When Sc11Cu4Al9 in Cmmm is calculated with r²SCAN, the interband ε2 (0.5 eV) is 56, the interband ε2 (0.75 eV) is 41, the interband ε2 (1 eV) is 31, the interband ε2 (1.25 eV) is 26, the interband ε2 (1.5 eV) is 27 and the interband ε2 (2 eV) is 22.
When Ca2Fe2O5 in Pbam, #55 is calculated with r²SCAN, the Neel temperature is 812 K, the mean field temperature is 1190 K, the Curie Weiss temperature is -1130 K, the magnon bandwidth is 136 meV and the fastest magnon speed is 46 km/s. Experimentally, Ca2Fe2O5 (Pnma) has a Curie-Weiss temperature of -615 K. Experimentally, Ca2Fe2O5 (brownmillerite, Pnma) has a Néel temperature of 725 K (powder).
We ran r²SCAN on Sc4TiAl5 in P4/mmm and found that its resistivity times mean free path along worst axis is 36.1 ×10⁻¹⁶ Ω m².
We ran r²SCAN on HfAu2Zn in P6_3/mmc, #194 and found that its mean interband ε2 from 800 to 2500 nm is 25.
When Sc5MgZn3 in P6_3/mcm, #193 is calculated with r²SCAN, the nearest neighbours (Sc–Zn) is 2.73 Å, the nearest neighbours (Mg–Mg) is 3.05 Å and the nearest neighbours (Sc–Sc) is 3.05 Å.
When Ca2LaSbN in P4/mmm, #123 is calculated with r²SCAN, the mean interband ε2 from 800 to 2500 nm is 7.1.
When Na3LaCe2Se6 in C2/m, #12 is calculated with r2SCAN+rVV10, the volume is 27.6 Å³/atom.
We ran r2SCAN+U+rVV10 shifted to the HSE06 gap on MnAuCl4 in C2/c and found that its refractive index at long wavelengths is 2.76, its electronic permittivity is 7.62, its refractive index at 589 nm is 1.53, its birefringence at long wavelengths is 0.666, its birefringence at 589 nm is 1.229 and its onset of direct absorption at 1 per μm is 0.96 eV.
When Li2AuGe in F-43m, #216 is calculated with r²SCAN, the plasma frequency is 6.92 eV, the rms Fermi velocity is 10.4 ×10⁵ m/s and the resistivity times mean free path is 10.9 ×10⁻¹⁶ Ω m².
When Ba2Pt6GaGe in R-3m, #166 is calculated with r²SCAN, the wavelength (dip in reflectance) is 520 nm and the reflectance (dip in reflectance) is 47 %.
We ran r²SCAN on NbPdSn in P6_3/mmc, #194 and found that its plasma frequency is 3.03 eV, its rms Fermi velocity is 2.77 ×10⁵ m/s, its resistivity times mean free path is 16.7 ×10⁻¹⁶ Ω m², its lowest plasma frequency is 2.80 eV, its highest plasma frequency is 3.46 eV and its resistivity times mean free path along best axis is 13.5 ×10⁻¹⁶ Ω m².
When Cs2Bi2ZnS5 in Pnma, #62 is calculated with r2SCAN+rVV10, the mean Bader charge (Cs) is 0.81 e, the mean Bader charge (Bi) is 1.37 e, the mean Bader charge (Zn) is 0.90 e and the mean Bader charge (S) is -1.05 e.